Simulation summary

We ran rev-vdW-DF2 on the reaction CCC* → C2* + C* on Ru(10-11) and found that its breaking C–C bond length in the transition state is 2.01 Å, its magnitude of the TS imaginary frequency with the slab atoms held fixed is 311 cm⁻¹, its net Bader charge on the adsorbate in the activated complex is -1.39 e and its zero-point energy contribution to the forward activation barrier is -0.06 eV.

We ran rev-vdW-DF2 on the surface reaction CH2CHC(ads) → CH2(ads) + CHC(ads) on Co/Si-terminated CoSi(100) with preadsorbed Si at a coverage of 15.4 nm⁻² (A = 1.17 nm²) (remark: the barrier may be too high, as the path starts above the reactants' lowest state) and found that its breaking C–C bond length in the transition state is 2.15 Å, its magnitude of the TS imaginary frequency with the slab atoms held fixed is 304 cm⁻¹, its net Bader charge on the adsorbate in the activated complex is -2.91 e and its zero-point energy contribution to the forward activation barrier is -0.12 eV.

We ran rev-vdW-DF2 on the reaction cyclo[C(CH2)CCCHCH]* → CH2C(C)CHCHC* on Sc/Si-terminated ScSi(010) (axes c < a < b) and found that its breaking C–C bond length in the transition state is 2.28 Å, its magnitude of the TS imaginary frequency with the slab atoms held fixed is 304 cm⁻¹, its net Bader charge on the adsorbate in the activated complex is -2.93 e and its zero-point energy contribution to the forward activation barrier is -0.08 eV.

When the reaction CCHCHCC* → CHCC* + CHC* on Mo(111) is calculated with rev-vdW-DF2 (remark: a much lower path may exist), the breaking C–C bond length in the transition state is 1.85 Å, the magnitude of the TS imaginary frequency with the slab atoms held fixed is 271 cm⁻¹, the net Bader charge on the adsorbate in the activated complex is -2.93 e and the zero-point energy contribution to the forward activation barrier is -0.14 eV.